First-principles data

With r2SCAN, we obtain for Ge$_{2}$NiVZr$_{2}$ (P-4m2, tetragonal) (remark: doubtful; without LO-TO splitting) a highest optical phonon frequency at Γ of 303 cm^-1.

Calculations on Cr$_{3}$MnO$_{8}$ (Cm, monoclinic) with PET-OMat-S (machine-learned potential) (remark: without LO-TO splitting) yield a highest optical phonon frequency at Γ of 628 cm^-1.

With PBEsol, we obtain for CoW$_{3}$ (Fm-3m, cubic) (remark: without LO-TO splitting) a highest optical phonon frequency at Γ of 200 cm^-1.

Calculations on Zn2AlPN4 (I-4) with PBEsol (remark: without LO-TO splitting) yield a highest optical phonon frequency at Γ of 880 cm^-1.

With EAM (force field), we obtain for Mg$_{2}$Pd (Fm-3m, cubic) (remark: without LO-TO splitting) a highest optical phonon frequency at Γ of 227 cm^-1.

With MACE-MPA-0 (machine-learned potential), we obtain for Bi$_{2}$MgSn (Pmmn, orthorhombic) (remark: without LO-TO splitting) a highest optical phonon frequency at Γ of 172 cm^-1.

Calculations on Cd$_{3}$Mg$_{2}$SSe$_{3}$Te (Cm, monoclinic) with PET-OMat-S (machine-learned potential) (remark: without LO-TO splitting) yield a highest optical phonon frequency at Γ of 311 cm^-1.

Calculations on C$_{5}$H$_{6}$O$_{2}$ (P2$_{1}$/c, monoclinic) with HSE06+D3(BJ) (remark: doubtful: the cell isn't fully relaxed; without LO-TO splitting) yield a highest optical phonon frequency at Γ of 3329 cm^-1.

Calculations on CuNb$_{2}$TaW$_{4}$ (R-3m, rhombohedral) with PBEsol (remark: without LO-TO splitting) yield a highest optical phonon frequency at Γ of 232 cm^-1.

With PET-OMat-S (machine-learned potential), we obtain for InLu$_{5}$Ru$_{4}$ (P4/mmm, tetragonal) (remark: without LO-TO splitting) a highest optical phonon frequency at Γ of 162 cm^-1.

Calculations on BiPd$_{5}$ (Cmme, orthorhombic) with r2SCAN (remark: without LO-TO splitting) yield a highest optical phonon frequency at Γ of 193 cm^-1.

Calculations on In5AlSb6 (Pm) with PET-MAD-S 1.6 (machine-learned potential) (remark: without LO-TO splitting) yield a highest optical phonon frequency at Γ of 296 cm^-1.